Simulation summary

transition-state theory on ωB97M-V//r2SCAN+rVV10 run on amorphous SiO2 with 4.1 OH per nm², dicarbonyl(cyclopentadienyl)(ethyl)ruthenium adsorbed on a full inhibitor layer of bis(dimethylamino)dimethylsilane (bound by SiMe2(NMe2)2 + H* → SiC4H12N* + C2H7N; 2.1 per nm²), 1.45 nm² cell, gas at 10 Pa (remark: not checked against measurements; one patch of a glass that a learned potential made; the slab has a lower form; with estimated vibrations) finished: log10 of the equilibrium fractional coverage by the intact molecule at 250 °C, ignoring reactions = -6.8
transition-state theory on ωB97M-V//r2SCAN+rVV10 run on a-Si₃N₄ slab terminated by NH₂ (4.3 nm⁻²) and NH (4.3 nm⁻²), tris(acetylacetonato)rhodium adsorbed, surface cell area 2.33 nm², p = 10 Pa (remark: not checked against measurements; one patch of a glass that a learned potential made; the slab has a lower form) finished: log10 of the equilibrium fractional coverage by the intact molecule at 250 °C, ignoring reactions = -4.9
transition-state theory on r2SCAN+rVV10 run on bare tungsten(110), (cyclopentadienyl)tris(dimethylamido)hafnium adsorbed on a full inhibitor layer of ethanethiol (bound by EtSH → C2H5S* + ½ H2; 6.1 per nm²), surface cell area 1.48 nm², p = 10 Pa (remark: not checked against measurements; with estimated vibrations) finished: log10 of the equilibrium fractional coverage by the intact molecule at 250 °C, ignoring reactions = -10.6
transition-state theory on optB88-vdW//r2SCAN+rVV10 run on (1̄11) facet of monoclinic HfO₂ bearing 2.3 terminal and 6.9 bridging chlorine atoms per square nanometer, MoO2Cl2 adsorbed, surface cell area 1.31 nm², p = 10 Pa (remark: not checked against measurements; includes the strain of a crowded layer) finished: log10 of the equilibrium fractional coverage by the intact molecule at 250 °C, ignoring reactions = -8.3
transition-state theory on r2SCAN+rVV10 run on amorphous MoO₃ with 4.1 OH/nm² (model of the native oxide on Mo), bis(ethylcyclopentadienyl)ruthenium adsorbed on a full inhibitor layer of bis(dimethylamino)dimethylsilane (bound by SiMe2(NMe2)2 + H* → SiC4H12N* + C2H7N; 2.0 per nm²), less one molecule per cell,, surface cell area 1.46 nm², p = 10 Pa (remark: not checked against measurements; one patch of a glass that a learned potential made; the adsorbed precursor is ionized, so this holds only at about one per cell; with estimated vibrations) finished: log10 of the equilibrium fractional coverage by the intact molecule at 250 °C, ignoring reactions = -5.3
transition-state theory on optB88-vdW//r2SCAN+rVV10 run on bare (100) face of TiN, bis(ethylcyclopentadienyl)ruthenium adsorbed on a full inhibitor layer of pentanenitrile (bound by BuCN → C5H8N* + ½ H2; 2.8 per nm²), less one molecule per cell,, surface cell area 1.78 nm², p = 10 Pa (remark: not checked against measurements; its electronic state is in doubt; with estimated vibrations) finished: log10 of the equilibrium fractional coverage by the intact molecule at 250 °C, ignoring reactions = -0.2
transition-state theory on rev-vdW-DF2//r2SCAN+rVV10 run on bare copper(111), dimethylbis(methylcyclopentadienyl)hafnium adsorbed on a full inhibitor layer of aniline (bound by aniline → C6H6N* + ½ H2; 5.4 per nm²), surface cell area 1.48 nm², p = 10 Pa (remark: not checked against measurements; with estimated vibrations) finished: log10 of the equilibrium fractional coverage by the intact molecule at 250 °C, ignoring reactions = -10.9
transition-state theory on rev-vdW-DF2//r2SCAN+rVV10 run on bare ruthenium(0001), HfI4 adsorbed on a full inhibitor layer of bis(dimethylamino)dimethylsilane (bound by SiMe2(NMe2)2 → SiC6H17N2* + ½ H2; 1.9 per nm²), less one molecule per cell,, surface cell area 1.57 nm², p = 10 Pa (remark: not checked against measurements; with estimated vibrations) finished: log10 of the equilibrium fractional coverage by the intact molecule at 250 °C, ignoring reactions = 0.0
transition-state theory on rev-vdW-DF2//r2SCAN+rVV10 run on bare W-terminated (0001) surface of WC, Mo(CO)6 adsorbed, surface cell area 0.88 nm², p = 10 Pa (remark: not checked against measurements) finished: log10 of the equilibrium fractional coverage by the intact molecule at 250 °C, ignoring reactions = 0.0
transition-state theory on rev-vdW-DF2//r2SCAN+rVV10 run on distorted bare cubic TaN(100) surface, tetrakis(dimethylamido)hafnium adsorbed on a full inhibitor layer of (dimethylamino)trimethylsilane (bound by SiMe3(NMe2) → SiC5H14N* + ½ H2; 1.9 per nm²), less one molecule per cell,, surface cell area 1.54 nm², p = 10 Pa (remark: not checked against measurements; its electronic state is in doubt; the ideal slab's distortion is peculiar to this cell; with estimated vibrations) finished: log10 of the equilibrium fractional coverage by the intact molecule at 250 °C, ignoring reactions = -11.4
transition-state theory on optB88-vdW//r2SCAN+rVV10 run on bare molybdenum(110), MoCl5 adsorbed on a full inhibitor layer of (dimethylamino)dimethyl(3,3,3-trifluoropropyl)silane (bound by SiMe2(C2H4CF3)(NMe2) → SiC7H15NF3* + ½ H2; 2.0 per nm²), less one molecule per cell,, surface cell area 1.54 nm², p = 10 Pa (remark: not checked against measurements; its electronic state is in doubt; with estimated vibrations) finished: log10 of the equilibrium fractional coverage by the intact molecule at 400 °C, ignoring reactions = 0.0
transition-state theory on optB88-vdW//r2SCAN+rVV10 run on hydroxylated monoclinic ZrO2(-111), with 4.5 bridging OH per nm², MoO2Cl2 adsorbed on a full inhibitor layer of butanethiol (bound by BuSH + OH* → C4H9S* + H2O; 3.0 per nm²), 1.33 nm² cell, gas at 10 Pa (remark: not checked against measurements; with estimated vibrations) finished: log10 of the equilibrium fractional coverage by the intact molecule at 400 °C, ignoring reactions = -0.2